Calculated properties

ZnBeSiO4 [R3, No. 146] was studied in DFT (r2SCAN), where its ΔHf equals -2.6 eV atom⁻¹.
Within r2SCAN0, Na4Hf3O7(O2) [P212121, No. 19] is found to have a theoretical smallest valence-to-conduction band separation at the same k-point of 7.46 eV, a volumetric mass density of 6.37 g/cm³ and a decomposition energy (negative if stable) of 117 meV/atom.
Within DFT (r2SCAN), Tb4Hf3O12 [P-1] is found to have a modulus of elasticity in shear of 81 GPa and a Young's modulus (Y) of 210 GPa.
Within DFT (r2SCAN), Be2(BO3)(OH)·H2O [P1, No. 1] is found to have a total magnetic moment per atom of 0.0 μB per atom.
AgHg2GaTe4 [I-4, No. 82] was studied in Boltzmann equation in r2SCAN+rVV10 (remark: without scattering by electrons), where its highest-to-lowest directional ratio of lattice thermal conductivity κl at 300 K obtained by solving the BTE with r2SCAN force constants equals 1.16, its smallest eigenvalue of the κL tensor at 300 K (r2SCAN-BTE) equals 0.55 W/(m K) and its direction-averaged lattice thermal conductivity κL at 300 K from dispersion-corrected r2SCAN equals 0.61 W/(m K).
A (20-21)-oriented surface of MAX-phase Nb2GaC was studied in DFT (r2SCAN), where its E_surf equals 2.2 J/m2.
Within r2SCAN+U, Mg16Ni21O40 [C2/m, No. 12] is found to have a maximum local magnetic moment of 1.69 μB, a μ_0M_s of 0.13 T and an energy of the lowest non-ferromagnetic order relative to the ferromagnetic state of -69 meV per magnetic atom.
Within DFT (r2SCAN), KNa3Ta4Si8O28 [P1] is found to have a mean atomic volume of 13 Å3/atom.